Computed values

Task: estimate the r²SCAN result for the Hf-Ta-Al compound Hf$_2$Ta$_2$Al$_3$ [P6/mmm].
Answer: density 10.70 g/cm³, energy above competing phases -11 meV/atom, cohesive energy 6.04 eV/atom and states at Fermi level 0.47 per eV per atom

Q: What does the RPA on a second structure type (on r²SCAN's orbitals) give for yttrium platinum antimonide (YPtSb) [F-43m]?
A: The relative energy of the ZrBeSi-type form by the RPA is 147 meV per atom and the absolute RPA energy difference from the ZrBeSi-type form is 147 meV per atom.